At the r2SCAN+rVV10 level, Sn2Ba3 (P4/mbm, #127) shows a bulk modulus of 25 GPa.